Calculations on Ni4Se3O (I-42m) with HSE06 yield a formation energy of -0.48 eV per atom. With LDA, we obtain for Ru2Si (Fm-3m) a density of states within about 0.2 eV of the Fermi level of 1.068 states/eV per atom and a mean Fermi velocity of 5.131 10⁵ m/s. With r2SCAN+SOC, we obtain for Ga3Sc4Si5 (Cm) (remark: doubtful: it includes the strain energy of another functional's geometry) a formation energy of -0.46 eV per atom. Calculations on ScIn5N6 (P-4m2) with GGA-PBEsol yield a shear modulus (Hill average) of 49.54 GPa, a Young's modulus (Hill average) of 132.7 GPa, an elastic constant C11 of 227.7 GPa, an elastic constant C12 of 69.51 GPa, an elastic constant C13 of 119.4 GPa and an elastic constant C33 of 169.5 GPa. With LDA, we obtain for ZnCuAgSiSe4 (I-4) a mean electron effective mass of 0.08 electron masses. Calculations on Al3GaP3As (Amm2) with AM05 yield a volume of 21.0 Å³ per atom. Calculations on ZnMg4O5 (I4/m) with WC yield a mean electron effective mass of 0.32 electron masses. With DD-RSH-CAM, we obtain for SOI2 (P2_1/m) (fixed SOBr2 cell) a calculated smallest direct gap of 1.688 eV. With GGA-PBEsol, we obtain for Ag2MgGeSe4 (I-4) (under uniaxial strain of +0.8% in the [100] direction) an energy relative to the unstrained cell of 0.129 meV/atom and a uniaxial stress, positive in tension of 0.205 GPa. Calculations on AgCu (Amm2) with r²SCAN yield a density of states within about 0.2 eV of the Fermi level of 0.313 states/eV per atom. With HSE06, we obtain for CdCu2GeSe3Te (Cm) (uniaxial [010] strain of +1%, laterally clamped) a calculated smallest direct gap of 0.798 eV, an energy relative to the unstrained cell of 0.749 meV/atom and a uniaxial stress, positive in tension of 0.964 GPa. With r²SCAN, we obtain for IrIn2 (P4/mmm) a resistivity from phonons at 300 K (in the basal plane) of 10.85 μΩ cm, a resistivity from phonons at 300 K (along c) of 8.388 μΩ cm, an electron-phonon coupling constant λ of 0.224 and an electrons' mean free path at 300 K of 17.40 nm. Calculations on Tl3Ga3SeS2Te3 (P1) with rVV10 yield a calculated band gap of 0.25 eV. Calculations on ε-Ti2N (P4_2/mnm) (under uniaxial strain of +0.75% in the [110] direction) with r2SCAN-L yield a calculated band gap of 0.00 eV. Calculations on MoMgN2 (P6_3/mmc) (biaxial ε∥ = +2%, (0001) plane) with HSE12 yield a calculated band gap of 1.01 eV. With MACE-MPA-0 (machine-learned potential), we obtain for GaCuPdMg (F-43m) a lowest optical phonon at the zone centre (negative if imaginary) of 96.31 cm⁻¹. Calculations on Rh3Sn (P63/mmc) with GGA-PBEsol yield a resistivity from phonons at 300 K (in the basal plane) of 40.21 μΩ cm, a resistivity from phonons at 300 K (along c) of 18.81 μΩ cm, an electron-phonon coupling constant λ of 0.562 and an electrons' mean free path at 300 K of 4.654 nm. With optPBE-vdW, we obtain for AlPt2MgCd (I-4m2) a volume of 18.7 Å³ per atom. Calculations on Al4CuPdSc2 (Amm2) (fixed Y2PdCuAl4 cell) with r²SCAN yield a density of states within about 0.2 eV of the Fermi level of 0.318 states/eV per atom. With GGA-PBEsol, we obtain for Ta3Mn3Ir3Al2Tl (Imm2) (-2.25% biaxial strain in the (001) plane) an energy relative to the unstrained cell of 17.08 meV/atom and a mean in-plane stress, positive in tension of -8.303 GPa. Calculations on AlAgO2 (P6_3/mmc) (+3.38% [11-20]/[0001] shear strain) with r²SCAN yield a mean distance to the nearest neighbour of 1.965 Å, a shortest distance from Al to its first shell of neighbours of 1.916 Å and a longest distance from Al to its first shell of neighbours of 1.918 Å. Calculations on Al2In2P3Sb (Cm) (fixed In2Al2As3Sb cell) with r²SCAN (remark: without LO-TO splitting) yield a highest zone-center phonon frequency of 382 cm⁻¹. Calculations on Ga5PdSc3 (P-62m) with MS-B86bl yield a density of states within about 0.2 eV of the Fermi level of 0.261 states/eV per atom. With GGA-PBEsol, we obtain for Al2ZnTa (I4/mmm) a lowest optical phonon at the zone centre (negative if imaginary) of 92.97 cm⁻¹, a resistivity from phonons at 300 K (in the basal plane) of 16.91 μΩ cm, a resistivity from phonons at 300 K (along c) of 17.51 μΩ cm, an electron-phonon coupling constant λ of 0.244 and an electrons' mean free path at 300 K of 9.773 nm.